First-principles data

Q: What does r2SCAN meta-GGA give for skutterudite NiP3?
A: The mass per unit volume is 4.25 g/cm³, the signed distance to the hull of all other phases (positive above) is -6 meV per atom, the cohesive energy of the solid is 4.04 eV per atom and the Fermi-level density of states is 0.48 per eV per atom.
Measurements on it find a density of 4.16 g/cm³ (pycnometry).

Q: What does r²SCAN0 give for tetragonal Cs4Re2O9 (P4/n, No. 85)?
A: The E_f is -1.87 eV per atom.

Q: What does r²SCAN+U give for orthorhombic AlWO4(010) (Cmmm, No. 65)?
A: The E_surf is 0.94 J/m2.

Q: What does r²SCAN, at 300 K with vibrations give for monoclinic FeCo4Ga (C2/m, No. 12)?
A: The phonon-corrected volume V at 300 K from the r2SCAN meta-GGA is 11.60 Å3/atom.

Q: What does r2SCAN meta-GGA give for tetragonal BeGaBO4(100) (I-4, No. 82)?
A: The E_surf is 0.85 J/m2.

Task: estimate the r2SCAN meta-GGA result for orthorhombic TmPdSn(201) (Pnma, No. 62).
Answer: workfunction 3.76 eV

Q: What does vdW-DF3-opt2 give for monoclinic TaS3 (P21/m, No. 11)?
A: The mass per unit volume is 6.42 g/cm³, the signed distance to the hull of all other phases (positive above) is 33 meV per atom and the Fermi-level density of states is 0.24 per eV per atom.
In experiments on TaS3 (phase not stated), the density is 5.959 g/cm³ (x-ray).

Q: What does Boltzmann equation in r²SCAN+U give for orthorhombic LiW3O5N (Cmc21, No. 36) (temperature: 300)?
A: The r2SCAN+U direction-averaged lattice thermal conductivity κ_L at 300 K is 11.2 W/(m·K), the minimum over directions of the lattice thermal conductivity κ_l at 300 K from Boltzmann transport using r2SCAN with a Hubbard U correction is 0.37 W/(m·K), the κ_L,max/κ_L,min at 300 K from the r²SCAN+U phonon BTE is 47.66, the mean relative phonon linewidth at 300 K (BTE, r2SCAN+U) is 4.63 % and the coherence fraction κ_C/κ_L at 300 K (r2SCAN+U, BTE) is 2.64 %.